According to transition-state theory on optB88-vdW//r2SCAN+rVV10, the reaction Mo(CO)6 → MoC6O6(NH2)* (in which the surface's Si-N bond parts, with what it took from the surface in brackets) at a full inhibitor layer of pivalic acid (bound by tBuCOOH + NH2* → C5H9O2* + NH3; 3.4 per nm²), less one molecule per cell, on amorphous Si₃N₄ with 4.3×10¹⁴ cm⁻² NH₂ and 4.3×10¹⁴ cm⁻² NH (supercell area 1.16 nm², p_gas = 10 Pa) (remark: not checked against measurements; its edge-sharing tetrahedra may be unusually reactive; one patch of a glass that a learned potential made; the slab has a lower form; with estimated vibrations) has a log10 of the rate constant from the adsorbed state in s⁻¹ at 250 °C of -11.0. According to transition-state theory on rev-vdW-DF2//r2SCAN+rVV10, the reaction Ru(tmm)(CO)3 → Ru(tmm)(CO)2* + CO (Ru(tmm)(CO)3 = tricarbonyl(trimethylenemethane)ruthenium) at a full inhibitor layer of trimethoxy(propyl)silane (bound by Si(nPr)(OMe)3 + H* → SiC5H13O2* + CH4O; 2.8 per nm²) on amorphous SiO₂ film surface with an areal OH density of 4.1/nm² (supercell area 1.45 nm², p_gas = 10 Pa) (remark: not checked against measurements; a structure isn't fully relaxed; from a constrained structure, not a true saddle; one patch of a glass that a learned potential made; the slab has a lower form; with estimated vibrations) has a log10 of the rate constant from the adsorbed state in s⁻¹ at 250 °C of -52.2. According to transition-state theory on rev-vdW-DF2//r2SCAN+rVV10, the reaction MoO2Cl2 → MoOCl2* + O* at a full inhibitor layer of acetic acid (bound by AcOH → C2H3O2* + ½ H2; 7.6 per nm²) on Ru (0001), bare (supercell area 1.57 nm², p_gas = 10 Pa) (remark: not checked against measurements; the adsorbed precursor is ionized, so this holds only at about one per cell; the inhibitors move aside, over an unknown barrier; with estimated vibrations) has a log10 of the rate constant from the adsorbed state in s⁻¹ at 400 °C of -8.9. According to transition-state theory on optB88-vdW//r2SCAN+rVV10, the reaction [C11H19O2]* + MoO2Cl2 → Cl* + [C11H19O2]MoO2Cl* at a full inhibitor layer of 2,2,6,6-tetramethyl-3,5-heptanedione (enol) (bound by Hthd + OH* → C11H19O2* + H2O; 1.8 per nm²), less one molecule per cell, on amorphous Al₂O₃ film surface with an areal OH density of 7.2/nm² (supercell area 1.11 nm², p_gas = 10 Pa) (remark: not checked against measurements; one patch of a glass that a learned potential made; the slab has a lower form; with estimated vibrations) has a log10 of the rate constant from the adsorbed state in s⁻¹ at 400 °C of 2.6. According to transition-state theory on optB88-vdW//r2SCAN+rVV10, the reaction O-H* + Hf(MeCp)2Me2 → O-Hf(MeCp)Me2* + MeCpH (Hf(MeCp)2Me2 = dimethylbis(methylcyclopentadienyl)hafnium) at a full inhibitor layer of aniline (bound by aniline + OH* → C6H6N* + H2O; 4.2 per nm²), less one molecule per cell, on amorphous HfO₂ film surface with an areal OH density of 6.7/nm² (supercell area 1.19 nm², p_gas = 10 Pa) (remark: not checked against measurements; a surface atom is drawn up, over an unknown barrier; an unconfirmed saddle; one patch of a glass that a learned potential made; with estimated vibrations) has a log10 of the rate constant from the adsorbed state in s⁻¹ at 250 °C of -13.8. At the transition-state theory on optB88-vdW//r2SCAN+rVV10 level, the reaction [S]* + Hf(OiPr)4 → OiPr* + [S]Hf(OiPr)3* (Hf(OiPr)4 = tetraisopropoxohafnium) at a full inhibitor layer of butanethiol (bound by BuSH → C4H9* + S* + ½ H2; 2.7 per nm²) on W (110), bare (supercell area 1.48 nm², p_gas = 10 Pa) (remark: not checked against measurements; an unconfirmed saddle; its electronic state is in doubt; with estimated vibrations) shows a log10 of the rate constant from the adsorbed state in s⁻¹ at 250 °C of 2.5.